{"compound": "GeIrTi", "space_group": "P6̄2m, no. 189", "method": "r2SCAN", "density of states within about 0.2 eV of the Fermi energy [states/eV per atom]": 0.646, "arithmetic mean of the Voigt and Reuss shear moduli [GPa]": 91.52, "E_VRH [GPa]": 240.2, "energy difference ΔE with respect to the Pnma phase [meV/atom]": 10.94, "Voigt-Reuss-Hill Poisson ratio ν_VRH": 0.312, "v_L (polycrystal) [km/s]": 5.432}
{"compound": "CGaMo₂ MAX phase", "system": "-2.4% uniaxial strain along [0001]", "method": "r2SCAN", "density of states within about 0.2 eV of the Fermi energy [states/eV per atom]": 0.529, "strain energy E_s [meV/atom]": 3.061, "uniaxial normal stress (compression negative) [GPa]": -3.361}
{"compound": "Ga5N4P", "space_group": "I-4m2", "system": "on the lattice of Al5N4P", "method": "r2SCAN", "density of states within about 0.2 eV of the Fermi energy [states/eV per atom]": 0.026}
{"compound": "Au₂PdTa₃", "space_group": "P4/mmm, no. 123", "method": "rVV10", "density of states within about 0.2 eV of the Fermi energy [states/eV per atom]": 0.689}
{"compound": "As₂In₄Sr", "space_group": "R3̄m, no. 166", "system": "on the lattice of Li4SrAs2", "method": "mBEEF", "density of states within about 0.2 eV of the Fermi energy [states/eV per atom]": 0.582}
{"compound": "N₅TiV₂Zr₂", "space_group": "R3m, no. 160", "system": "+0.75% uniaxial strain along [0001]", "method": "PBEsol", "density of states within about 0.2 eV of the Fermi energy [states/eV per atom]": 0.500, "strain energy E_s [meV/atom]": 0.443, "uniaxial normal stress (compression negative) [GPa]": 2.332}
{"compound": "B₃InN₃P", "space_group": "Amm2, no. 38", "method": "PBEsol", "density of states within about 0.2 eV of the Fermi energy [states/eV per atom]": 0.323}
{"compound": "Ag₆Pt", "space_group": "R3̄m, no. 166", "system": "at 10 GPa", "method": "OFR2", "density of states within about 0.2 eV of the Fermi energy [states/eV per atom]": 0.262}
{"compound": "Ge₃In₂Mg₃", "space_group": "Immm, no. 71", "method": "r2SCAN", "density of states within about 0.2 eV of the Fermi energy [states/eV per atom]": 0.373}
{"compound": "HfTa", "space_group": "Pm3̄m, no. 221", "system": "-0.75% biaxial strain in the (001) plane", "method": "r2SCAN", "density of states within about 0.2 eV of the Fermi energy [states/eV per atom]": 1.797, "Fermi-surface average of v_F [10⁵ m/s]": 4.354, "strain energy E_s [meV/atom]": -2.100, "average in-plane stress (σ_xx + σ_yy)/2 (tensile > 0) [GPa]": 0.728}
{"compound": "ZnPbSi4N2", "space_group": "P-6m2", "method": "rVV10", "density of states within about 0.2 eV of the Fermi energy [states/eV per atom]": 0.423}
{"compound": "ruthenium monosilicide", "space_group": "Fm3̄m, no. 225", "method": "GW (G₀W₀@PBEsol)", "density of states within about 0.2 eV of the Fermi energy [states/eV per atom]": 0.367}